First-principles data

- ZnZrNb2O8 in P2: r2SCAN (remark: signs depend on the cell's orientation) piezoelectric strain coefficient (d34) -25.3 pC/N, piezoelectric strain coefficient (d36) -32.9 pC/N
- BaFe2(PO4)2 in P1: r²SCAN+U and HSE06 (remark: signs depend on the cell's orientation) piezoelectric strain coefficient (d11) 1.4 pC/N, piezoelectric strain coefficient (d12) -0.8 pC/N, piezoelectric strain coefficient (d13) -0.6 pC/N, piezoelectric strain coefficient (d14) 2.2 pC/N, piezoelectric strain coefficient (d15) 1.2 pC/N, piezoelectric strain coefficient (d16) -1.9 pC/N
- MgHg3S4 in P-43m: r²SCAN+rVV10 and r²SCAN (remark: signs depend on the cell's orientation) piezoelectric strain coefficient (d14) 31.4 pC/N
- SrGaPO in P6_3mc: r2SCAN (remark: signs depend on the cell's orientation) piezoelectric strain coefficient (d15) 12.0 pC/N, piezoelectric strain coefficient (d31) 2.5 pC/N, piezoelectric strain coefficient (d33) -2.3 pC/N
- NbP2S6 in P1: r²SCAN+rVV10 and HSE06 (remark: signs depend on the cell's orientation) piezoelectric strain coefficient (d11) 0.3 pC/N, piezoelectric strain coefficient (d12) -0.8 pC/N, piezoelectric strain coefficient (d13) -0.7 pC/N, piezoelectric strain coefficient (d14) -3.1 pC/N, piezoelectric strain coefficient (d15) 1.9 pC/N, piezoelectric strain coefficient (d16) -14.7 pC/N
- YScGe2O7 in C2: r2SCAN (remark: signs depend on the cell's orientation) piezoelectric strain coefficient (d14) 3.1 pC/N, piezoelectric strain coefficient (d16) 2.9 pC/N, piezoelectric strain coefficient (d21) 1.7 pC/N, piezoelectric strain coefficient (d22) -3.1 pC/N, piezoelectric strain coefficient (d23) -2.1 pC/N, piezoelectric strain coefficient (d25) 4.0 pC/N
- KSr(CO3)F in P-6m2: r2SCAN (remark: signs depend on the cell's orientation) piezoelectric strain coefficient (d22) -9.6 pC/N
- Sr3As4 in Fdd2: r²SCAN+rVV10 and r²SCAN (remark: signs depend on the cell's orientation) piezoelectric strain coefficient (d15) -8.7 pC/N, piezoelectric strain coefficient (d24) 1.4 pC/N, piezoelectric strain coefficient (d31) -0.1 pC/N, piezoelectric strain coefficient (d32) 0.3 pC/N, piezoelectric strain coefficient (d33) -2.5 pC/N